* TiN [Fm-3m], W diffusing interstitially: HSE06 on r²SCAN geometries (remark: not checked against measurements; a hybrid on so coarse a k-mesh is unreliable in a metal) 3D migration barrier 1.40 eV
* dimerized Si(100) (2×1) with a monolayer of Cl, one on each dimer atom, O atom (in H2O, which has no bond to the surface; bonded to 2 H; donating an H bond to Cl) of reacted H2O2 (split into H2O (with no bond to the surface) and O (on Si)), surface coverage 0.85 nm⁻²: r²SCAN+rVV10 (remark: other products may be lower) O–H bond length 0.96 angstrom, H···Cl distance of the donated hydrogen bond 2.58 angstrom, vertical distance above the highest heavy atom of the adsorbate-free surface 0.4 angstrom